tetragonal Ti2MoNi (P4/mmm), in the Ti2MoPd lattice / hybrid DFT (HSE06) / calculated band gap: 0.00 eV
InAl3N2As2 (Cmm2), on the lattice of InGa3N2As2 / hybrid DFT (HSE06) / calculated band gap: 0.00 eV
monoclinic In4AlPAs4 (Cm), +2% (001) biaxial strain, out-of-plane dimension fixed / DFT-PBEsol / calculated band gap: 0.00 eV
tetragonal Co5PtCu (I4mm), +1.5% shear deformation between [110] and [001] / HSE12 / calculated band gap: 0.00 eV
La2Cu4P3 (I-4m2) / HISS+SOC / calculated band gap: 0.00 eV
orthorhombic Y4IrTe3 (Cmmm), Imma site ordering / optB88-vdW / calculated band gap: 0.00 eV
trigonal Sn2Zn2TeSSe2 (P3m1), pressure: 4 GPa / DFT (r2SCAN) / calculated band gap: 0.00 eV
rhombohedral Ge2STe (R3m), +1.5% (0001) biaxial strain, out-of-plane dimension fixed / HSE06@PBE / calculated band gap: 0.60 eV